First-principles data

a-InGaZnO4 (cooling rate 270 K/ps), O atom (bonded to 2 In and 2 Ga at 1.89 to 2.25 Å), sample 2, generated by quenching, no defect introduced; r2SCAN with semicore states (remark: such values missed their lab check; a learned potential made the glass); ¹⁷O quadrupolar coupling constant C_Q: 2.85 MHz